When Ta on Hf's site next to Y on Zr's site in HfZrO4 (space group Pc) (an ordered alloy) is calculated with HSE06 (remark: some electrons of Ta_Hf–Y_Zr(-3) may be the host's own), the metastable (2-/3-) level relative to the valence band maximum is 5.15 eV and the metastable (2-/3-) level's depth below the conduction band minimum is 0.43 eV.